Formula & Symmetry & System & Theory & Density of states within about 0.2 eV of the Fermi level [states/eV per atom] & Mean Fermi velocity [10⁵ m/s] \\
\hline
Mg2AsBr & R-3m, #166 & at 10 GPa & AM05 & 0.251 & 4.264 \\